Simulation summary

* amorphous SiO2 with 4.1 OH/nm², reaction O-H* + Zr(NMe2)4 → O-Zr(NMe2)3* + HNMe2 (Zr(NMe2)4 = tetrakis(dimethylamido)zirconium) at a full inhibitor layer of acetic acid (bound by AcOH + OH* → C2H3O2* + H2O; 3.4 per nm²), less one molecule per cell,, A = 1.45 nm², P = 10 Pa: transition-state theory on HSE06-D3(BJ)//r²SCAN+rVV10 (remark: not checked against measurements; from a constrained structure, not a true saddle; one patch of a glass that a learned potential made; the slab has a lower form; with estimated vibrations) Arrhenius activation energy for reaction from the adsorbed state (250 °C) 0.04 eV, log10 k_fwd (k_fwd in s⁻¹, adsorbed reactant) at 250 °C 12.7, log10 of the reverse rate constant in s⁻¹ at 250 °C 0.0, log10 of the reactive uptake coefficient at 250 °C -1.8
* the aqueous conversion of [Cu(C6H12NO4)(H2O)] (roughly tetrahedral, singlet, ligand bound by 1 alcohol OH, 1 amine N and 1 carboxyl O, protonated at alcohol O and coordinated alcohol O) to [Cu(C6H12NO4)(H2O)2] (tetrahedral, singlet, ligand bound by 1 amine N and 1 carboxyl O, protonated at alcohol O ×2), balanced by liquid water; ligand, in any protonation state: bicinate: ωB97M-V/SMD//B3LYP-D4 with no outer waters (remark: not checked against measurements) standard Gibbs energy change at 25 °C 25.5 kJ mol⁻¹